Computed values

Compound & Symmetry & Functional & Result \\
\hline
Pu(PO4)F & Pnma & r2SCAN+U & average volume per atom 13.5 Å³/atom \\
Hf₂Ni₂Ir & P4/mbm, tetragonal & r²SCAN & 5d-projected local density of states at the Fermi level per eV per hafnium atom 1.03; 3d-projected local density of states at the Fermi level per eV per nickel atom 0.51; 5d-projected local density of states at the Fermi level per eV per iridium atom 0.45 \\
BaPbTeSe & P4/mmm & HSE06 & theoretical E_gap 1.44 eV \\
Co₂FeAl & P4/mmm, tetragonal & r²SCAN & Re(ε) at 633 nm 4.2; imaginary part of the relative permittivity at 633 nm 28 \\
LaMgPt₂Si₂ & P3̄m1, trigonal & r²SCAN & K_0 126 GPa \\
Pd₂Cu₁₃ & P1̄, triclinic & r²SCAN & worst-axis ρ_0λ 9.08 ×10⁻¹⁶ Ω m² \\
KAgY2Br8 & P2/m & r2SCAN+rVV10 & minimum Y–Br interatomic distance 2.74 Å; minimum Ag–Br interatomic distance 2.80 Å; minimum K–Br interatomic distance 3.09 Å \\
Ca₃In₂Ga & P3̄m1, trigonal & r²SCAN & plasma frequency 6.16 eV; r.m.s. Fermi speed 9.53 ×10⁵ m/s; bulk resistivity × electron mean free path 12.6 ×10⁻¹⁶ Ω m²; lowest plasma frequency ω_p 6.14 eV; max. plasma freq. 6.17 eV; electrical resistivity times electron mean free path (ρ·λ) for transport along the best axis 12.6 ×10⁻¹⁶ Ω m² \\
Mn₅Ti(PO₄)₆ & P1, triclinic & r2SCAN+U & minimum P–O interatomic distance 1.49 Å; minimum Mn–O interatomic distance 1.86 Å; minimum Ti–O interatomic distance 1.86 Å \\
Ba₃P₂Se₈ & P2₁/c, monoclinic & r2SCAN+rVV10 & 46 component of the elastic stiffness tensor in Voigt notation 1.0 GPa \\
BaY₂MgO₅ & Immm, orthorhombic & r²SCAN & hole effective mass along the b axis 0.88 m₀; m_h* (∥ a) 7.5 m₀; hole effective mass along [001] 11 m₀ \\
YAm₄O₉ & Imm2, orthorhombic & r²SCAN & theoretical E_g (insulating spin channel) 4.05 eV \\
Ag3NpCl8 & R-3m & r2SCAN+rVV10 & 4d-projected local density of states at the Fermi level per eV per silver atom 1.11; 6d-projected local density of states at the Fermi level per eV per neptunium atom 0.078; 5f-projected local density of states at the Fermi level per eV per neptunium atom 0.38; 3p-projected local density of states at the Fermi level per eV per chlorine atom 0.54 \\
Ti₂Ta₄C₃P₃ & C2/c, monoclinic & r²SCAN & plasma frequency 3.83 eV; r.m.s. Fermi speed 5.70 ×10⁵ m/s; bulk resistivity × electron mean free path 19.8 ×10⁻¹⁶ Ω m²; lowest plasma frequency ω_p 3.77 eV; max. plasma freq. 3.94 eV; electrical resistivity times electron mean free path (ρ·λ) for transport along the best axis 19.6 ×10⁻¹⁶ Ω m² \\
Ba₅Gd₈Co₄O₂₁ & I4/m, tetragonal & r2SCAN+U & 5p orbital population per Ba atom (occupied states) 5.9; DOS-weighted average of E − E_VBM over occupied Ba 5p states -11.63 eV; 5d orbital population per Gd atom (occupied states) 1.3; DOS-weighted average of E − E_VBM over occupied Gd 5d states -3.07 eV; 4f orbital population per Gd atom (occupied states) 7.1; DOS-weighted average of E − E_VBM over occupied Gd 4f states -2.84 eV \\
PdInF₆ & P1̄, triclinic & r²SCAN & density-of-states mass of conduction electrons 4.5 m₀; 300 K effective density of conduction-band states N_C 2.4e+20 per cm³; ΔE to next CB (same spin) 0.51 eV; effective mass of holes 13 m₀; hole DOS effective mass 10 m₀; effective valence band density of states (300 K) 8e+20 per cm³ \\
TiV4Ru5 & P4/mmm & r2SCAN with spin–orbit coupling & Ti orbital magnetic moment (spin quantization axis along c) -0.004 μ_B; Ti orbital moment for magnetization along the a axis -0.004 μ_B \\
Sc₂AgSn & P4/mmm, tetragonal & r²SCAN & unscreened Drude plasma energy 3.48 eV; lowest principal unscreened plasma frequency 3.29 eV; energy of the lowest plasmon mode 13.13 eV; α_s (opaque sample) 50 %; VLT (10 nm film) 36 %; hyperbolic bandwidth 0.00 eV \\
K₂Mn₃V₂O₈(CO₃) & P6₃/m, hexagonal & r2SCAN+U & energy separation to the next valence band of the same spin 0.04 eV \\
TaCrGaC & P3̄m1, trigonal & r²SCAN & average spin moment per Cr atom including induced moments 2.26 μ_B \\
Cs₂Mg₃SiAs₄ & C222, orthorhombic & r2SCAN+rVV10 & convex hull distance ΔE_hull 0.0 meV per atom; atomisation energy per atom 3.14 eV atom⁻¹; density 3.96 g/cm^3 \\
C5H5CdIN6O & P21/c & r2SCAN+rVV10 & avg. Bader vol. (Cd) 16.3 Å^3; avg. Bader vol. (C) 9.1 Å^3; avg. Bader vol. (O) 18.8 Å^3; avg. Bader vol. (N) 13.5 Å^3; avg. Bader vol. (H) 4.3 Å^3; avg. Bader vol. (I) 54.3 Å^3 \\
Ag₂IF·H₂O & P2₁, monoclinic & r2SCAN+rVV10 & G-modulus 10.1 GPa; tensile modulus 27.7 GPa; Poisson ratio 0.37; density 5.76 g/cm^3; bulk modulus B 33.5 GPa; universal elastic anisotropy index 0.85 \\
V₆C₂N & P3̄m1, trigonal & r²SCAN & unscreened Drude plasma energy 2.08 eV; lowest principal unscreened plasma frequency 1.81 eV; energy of the lowest plasmon mode 13.37 eV; α_s (opaque sample) 40 %; VLT (10 nm film) 17 %; hyperbolic bandwidth 0.00 eV \\